With dielectric-dependent PBE0, we obtain for an a-Dy0.8Hf0.2O1.6/4H-SiC gate stack (remark: a learned potential made the glass; 4f levels left out) a theoretical insulator band gap of 5.512 eV.

Calculations on R-3c Ga2O3(10-11) on I4/mmm BaO2(001) with r²SCAN+rVV10 yield an interface separation energy of 0.82 J/m^2, a shortest distance across the interface of 1.92 Å and an interfacial dipole energy of 1.84 eV.

With r²SCAN+rVV10, we obtain for rhombohedral KLaS2(0001) on trigonal Ge2Sb2Te5(0001) an interface separation energy of 0.23 J/m^2, a shortest distance across the interface of 3.63 Å and an interfacial dipole energy of -1.55 eV.

With r²SCAN with HSE06 band edges, we obtain for HfH2 on an α-Ga2O3(0001) substrate (remark: this method failed its lab check) a Schottky barrier height for electrons of 0.14 eV and a Schottky barrier height for holes of 4.49 eV.

Calculations on the hexagonal GaN(11-20)/t-HfO2(100) interface with r²SCAN+rVV10 with HSE06 band edges yield a hole barrier from GaN into HfO2 of 1.86 eV and an electron barrier from HfO2 into GaN of -1.25 eV. In experiments on the interface of GaN with HfO2, the valence band offset is 0.5 eV (GaN's edge is the higher, ALD film, XPS) and the conduction band offset is 1.7 eV (HfO2's edge is the higher, ALD HfO2, XPS).

Calculations on the largely disordered Mg3Re/a-HfO2 interface, interfacial oxygen 4.5 nm⁻² with r2SCAN (remark: a learned potential made the glass; this method failed its lab check) yield an EWF of 3.446 eV.

Calculations on tetragonal NbAs(001) on top of SiO2(001) (P4_12_12) with r²SCAN+rVV10 with HSE06 band edges (remark: this method failed a lab check: a barrier's change between two metals on one substrate) yield a Schottky barrier height for electrons of 3.18 eV and a Schottky barrier height for holes of 4.38 eV.

Calculations on the Mo(110)/rutile-structured TiO2(110) interface with r²SCAN+rVV10 yield an interface spacing of 1.37 Å.